Simulation summary

- As2 In5 N2 Sb1 (Cm, no. 8): DFT-PBEsol min. optical phonon freq. at Γ (imag. as negative) 35.73 cm⁻¹
- Co1 Ni5 (P4/mmm, no. 123): PET-OMat-S (machine-learned potential) min. optical phonon freq. at Γ (imag. as negative) 108.4 cm⁻¹
- Fe1 Hf1 Ir1 Ti1 (F-43m, no. 216): DFT-PBEsol min. optical phonon freq. at Γ (imag. as negative) 165.0 cm⁻¹
- LaHfAs2 (R-3m): PET-OMat-S (machine-learned potential) min. optical phonon freq. at Γ (imag. as negative) 96.07 cm⁻¹
- Au1 Bi1 In1 (P3m1, no. 156): DFT-r2SCAN min. optical phonon freq. at Γ (imag. as negative) 25.34 cm⁻¹
- Ge1 Sn1 Te3 (P-31m, no. 162): DFT (LDA) min. optical phonon freq. at Γ (imag. as negative) 21.83 cm⁻¹
- Be1 Mg1 O4 Zn2 (I-42m, no. 121): DFT-PBEsol min. optical phonon freq. at Γ (imag. as negative) 164.6 cm⁻¹, average electronic part of the relative permittivity 3.822, zero-frequency electronic refractive index (directional average) 1.955, extraordinary minus ordinary refractive index 0.003
- Ca2Pd6As3 (P-62m): SevenNet-0 (machine-learned potential) min. optical phonon freq. at Γ (imag. as negative) 52.48 cm⁻¹
- ScSiSe3 (R-3): rVV10 min. optical phonon freq. at Γ (imag. as negative) 73.78 cm⁻¹
- C1 Sc1 Se1 Y1 (P6_3mc, no. 186): DFT-PBEsol min. optical phonon freq. at Γ (imag. as negative) 83.42 cm⁻¹
- Hg2 S1 Te2 Zn1 (I-4m2, no. 119): DFT-PBEsol min. optical phonon freq. at Γ (imag. as negative) 26.45 cm⁻¹
- NiAuSn6 (R-3): PET-OMat-S (machine-learned potential) min. optical phonon freq. at Γ (imag. as negative) 40.50 cm⁻¹
- Al1 Co1 Cu1 Ta1 (F-43m, no. 216): EAM (force field) min. optical phonon freq. at Γ (imag. as negative) 173.6 cm⁻¹
- Mg1 Sb2 Sn2 (Cmc2_1, no. 36): DFT-PBEsol min. optical phonon freq. at Γ (imag. as negative) 32.94 cm⁻¹
- K2AgNiBr6 (R-3): DFT-PBEsol min. optical phonon freq. at Γ (imag. as negative) 15.03 cm⁻¹
- Pb5S3Se2 (C2/m): PET-OMat-S (machine-learned potential) min. optical phonon freq. at Γ (imag. as negative) 24.85 cm⁻¹
- Hf1 N1 Ta1 (P4/nmm, no. 129): MACE-MPA-0 (machine-learned potential) min. optical phonon freq. at Γ (imag. as negative) 93.80 cm⁻¹
- Ir5Rh4 (Immm): DFT-PBEsol min. optical phonon freq. at Γ (imag. as negative) 99.71 cm⁻¹
- W6Mo (I4/mmm): EAM (force field) min. optical phonon freq. at Γ (imag. as negative) 79.64 cm⁻¹
- P2 Sc1 Zr1 (R-3m, no. 166): DFT-PBEsol min. optical phonon freq. at Γ (imag. as negative) 181.1 cm⁻¹
- Al2 Cu3 Pd4 (P-3m1, no. 164): PET-OMat-S (machine-learned potential) min. optical phonon freq. at Γ (imag. as negative) 80.17 cm⁻¹
- Ca1 Ga2 Ru1 (Pnma, no. 62): DFT-PBEsol min. optical phonon freq. at Γ (imag. as negative) 79.58 cm⁻¹
- NbPtPd4 (Cmmm): DFT-PBEsol min. optical phonon freq. at Γ (imag. as negative) 105.7 cm⁻¹
- Ba1 O8 Ti1 V2 (P-3m1, no. 164): SevenNet-0 (machine-learned potential) min. optical phonon freq. at Γ (imag. as negative) -43.89 cm⁻¹
- Cu6 La2 P3 (P-62m, no. 189): DFT-PBEsol min. optical phonon freq. at Γ (imag. as negative) 85.21 cm⁻¹
- Ca1 Cu2 Ge1 S4 (I-42m, no. 121): DFT-PBEsol min. optical phonon freq. at Γ (imag. as negative) 54.98 cm⁻¹
- Cu3 La3 Ni1 (C2/m, no. 12): PET-OMat-S (machine-learned potential) min. optical phonon freq. at Γ (imag. as negative) 33.33 cm⁻¹
- Ag4 Zn1 (C2/m, no. 12): DFT-PBEsol min. optical phonon freq. at Γ (imag. as negative) 85.49 cm⁻¹
- In2 S1 Se1 (Pmn2_1, no. 31): rVV10 min. optical phonon freq. at Γ (imag. as negative) 19.34 cm⁻¹
- Ga4 In1 P2 Sb3 (R3m, no. 160): DFT-PBEsol min. optical phonon freq. at Γ (imag. as negative) 32.83 cm⁻¹
- Ir2 Ni3 (R-3m, no. 166): DFT-PBEsol min. optical phonon freq. at Γ (imag. as negative) 62.87 cm⁻¹
- O6 Pd2 Zr1 (P-31m, no. 162): SevenNet-l3i5 (machine-learned potential) min. optical phonon freq. at Γ (imag. as negative) 152.3 cm⁻¹